Simulation summary

Within PBE+D3, rhombohedral Br6SnZn (R3, #146) is found to have a VRH shear modulus G of 9.69 GPa, an E_Hill of 24.71 GPa, a C11 of 42.97 GPa, a C12 of 17.88 GPa and a C13 of 6.10 GPa. Within CHGNet 0.3.0 (machine-learned potential), tetragonal MgMoO6PbSr (I-4, #82) is found to have a VRH shear modulus G of 35.38 GPa, an E_Hill of 95.71 GPa, a highest Γ-point phonon frequency of the simulation cell of 771.3 1/cm, a Poisson's ratio νH in the Hill approximation of 0.353, a longitudinal sound velocity vl (polycrystalline) of 4.874 km s⁻¹ and a polycrystalline shear wave velocity of 2.326 km s⁻¹.